First-principles data

Within r²SCAN, Sr3Ga2SnSi in Imm2 is found to have a calculated band gap with spin-orbit coupling of 0.00 eV.
Within r2SCAN+rVV10, K4ZnCl6 in R-3c is found to have a volume of 26.7 Å³/atom.
Y2In5Sn in Pbam was studied in r²SCAN, where its nearest neighbours (Y–Sn) equals 3.20 Å and its nearest neighbours (In–In) equals 3.23 Å.
Within r²SCAN, Ba2La3Si7 in P-62m is found to have a colour CIELAB (L*) of 75, a colour CIELAB (a*) of -1, a colour CIELAB (b*) of 6 and a colour CIELAB (C*) of 6.